DFT results

At the rev-vdW-DF2 level, the band of the bend of OH bonded to Si (mixed with the Si-O stretch of OH bonded to Si; motion of the slab's own bonds; 2 modes per cell) at the reacting site before the step O-H* + Mo(NtBu)2(NMe2)2 → O-Mo(NtBu)2(NMe2)* + HNMe2 on α-cristobalite SiO2(101) with 4.9 single silanols per nm² (1.6 nm² cell) (remark: such values missed their lab check in r2SCAN+rVV10) shows an intensity-weighted band centre (harmonic) of 976 cm^-1.